With HSE06, we obtain for Nb on the Be site (Nb$_{Be}$) in wurtzite BeO (P6$_{3}$mc) a closest niobium–oxygen distance, charge state -3 of 2.05 Å, an off-centre displacement of the Nb atom at charge -3 of 0.61 Å, a closest niobium–oxygen distance, charge state -4 of 2.08 Å and an off-centre displacement of the Nb atom at charge -4 of 0.63 Å.